According to optB88-vdW on rev-vdW-DF2 geometries, an ordered monolayer of the phosphonic acid C12H24F3O3P (R-PO(OH)2 → RPO3H* + ½ H2, R = 12,12,12-trifluorododecyl) on clean nickel (111) surface (surface density 3.85 molecules per nm², 1 in each cell) (remark: not checked against measurements; uncertain by about 0.2 μB) has a coating-induced spin moment change of the ferromagnetic slab of 0.2 μB per molecule.
According to PBE0-D3(BJ)//ωB97X-D3(BJ), the gas-phase protolysis NbCl4F + HF → NbCl3F2 + HCl (remark: the same calculation in ωB97M-V missed its lab check on transition metals' reaction enthalpies) has a ΔH_rxn at 298 K of -25.7 kJ mol⁻¹.